{"formula": "glassy InGaZnO4", "case": "O atom (bonded to 1 Ga and 3 Zn; 3.65 Å from the defect) at interstitial H (charge -1; as a hydroxyl; nearest metals Ga at 2.6 Å, Zn at 2.6 Å, Zn at 2.7 Å, In at 3.0 Å and Ga at 3.2 Å)", "xc": "r2SCAN", "remark": "such values missed their lab check; a learned potential made the glass; it may ionize in a larger cell; metals trap two of the electrons, and in HSE06 such forms are almost never as stable as charge +1; includes a lasting rearrangement of the glass", "NQCC C_Q for ¹⁷O [MHz]": 2.85, "electric-field-gradient (EFG) asymmetry η": 0.60}